rutile-phase TiO2 containing 1 In and 1 Ta in place of Ti atoms per 16 formula units, T = 0 K, single domain, strain fixed at the zero-stress geometry, most favorable configuration found, SG Cm, ideal rutile cell axes, a ≤ b
functional: DFT (LDA)
remark: the same calculation in r2SCAN+rVV10 missed its lab check; the rutile cell can't hold a distortion that may lower it; functionals disagree on how polar it is; the cell is polar, so this may be a frozen ferroelectric's response; undoped rutile TiO2 comes out much too soft
smallest eigenvalue of the static dielectric tensor: 226
intermediate principal value of the static permittivity tensor: 229
largest principal static dielectric constant: 1020

perovskite superlattice with BaTiO3 and BaZrO3 layered parallel to the (001) plane, 2 and 2 cation planes in turn, stress-free, space group Pnc2, pseudocubic axes a ≤ b, single domain at 0 K and fixed strain
functional: DFT-PBEsol
remark: the same calculation in r2SCAN+rVV10 missed its lab check; the cell is polar, so this may be a frozen ferroelectric's response
smallest eigenvalue of the static dielectric tensor: 31.0
intermediate principal value of the static permittivity tensor: 37.3
largest principal static dielectric constant: 60.8

rutile TiO2 supercell of 8 formula units with 1 Ti replaced by Zn and another 1 Zn added interstitially, lowest-energy configuration found, relaxed to zero stress, space group P1, ideal rutile axes with a ≤ b, single domain at 0 K and constant strain
functional: r²SCAN+rVV10 with PBEsol's Born charges and ε∞
remark: this method missed its lab check; functionals give different forms of the rutile cell; a very soft mode makes the permittivity uncertain along one axis; functionals disagree over twofold along one direction; functionals disagree on whether it's polar; the cell is polar, so this may be a frozen ferroelectric's response; undoped rutile TiO2 comes out much too soft
smallest eigenvalue of the static dielectric tensor: 62.3
intermediate principal value of the static permittivity tensor: 94.1
largest principal static dielectric constant: 228

perovskite superlattice with SrZrO3 and BaZrO3 layered parallel to the (111) plane, alternating slabs of 2 and 2 cation planes, no applied stress, P-1, pseudocubic basis (a ≤ b ≤ c), constant-strain value for one domain at 0 K
functional: DFT (LDA)
remark: not checked against measurements
smallest eigenvalue of the static dielectric tensor: 32.7
intermediate principal value of the static permittivity tensor: 38.4
largest principal static dielectric constant: 48.2

Ca4Zr3O10 in the Ruddlesden-Popper structure, (001) film at +2% biaxial strain, space group Pc, the ideal Ruddlesden-Popper cell's axes a ≤ b, single domain at 0 K and fixed strain
functional: DFT-PBEsol
remark: not checked against measurements; the Ruddlesden-Popper cell can't hold tilts that may lower it; the cell is polar, so this may be a frozen ferroelectric's response
smallest eigenvalue of the static dielectric tensor: 22.9
intermediate principal value of the static permittivity tensor: 33.9
largest principal static dielectric constant: 35.8

rutile TiO2 with 1 Ti replaced by Nd and 1 interstitial hydrogen in a supercell of 16 formula units, lowest-energy configuration found, relaxed to zero stress, space group P1, ideal rutile axes with a ≤ b, single domain at 0 K and constant strain
functional: DFT (LDA)
remark: the same calculation in r2SCAN+rVV10 missed its lab check; the rutile cell is partly reconstructed; the rutile cell can't hold a distortion that may lower it; the cell is polar, so this may be a frozen ferroelectric's response; undoped rutile TiO2 comes out much too soft
smallest eigenvalue of the static dielectric tensor: 100
intermediate principal value of the static permittivity tensor: 139
largest principal static dielectric constant: 201

perovskite SrZrO3 with 1 Mg_Zr and 1 W_Zr substitutions in 8 formula units, lowest-energy ordering found, stress-free, P-1 symmetry, pseudocubic a ≤ b ≤ c, single-domain clamped crystal at 0 K
functional: r²SCAN+rVV10 with PBEsol's Born charges and ε∞
remark: this method missed its lab check
smallest eigenvalue of the static dielectric tensor: 33.3
intermediate principal value of the static permittivity tensor: 41.2
largest principal static dielectric constant: 54.2

Hf-doped rock-salt MgO with 2 Mg vacancies (2 Hf for Mg in 16 formula units), lowest-energy ordering found, stress-free, C2/m symmetry, pseudocubic a ≤ b ≤ c, single-domain clamped crystal at 0 K
functional: DFT-PBEsol
remark: the same calculation in r2SCAN+rVV10 missed its lab check; r2SCAN+rVV10 misses the rise in permittivity seen in real (Be,Mg)O films
smallest eigenvalue of the static dielectric tensor: 10.2
intermediate principal value of the static permittivity tensor: 13.9
largest principal static dielectric constant: 15.2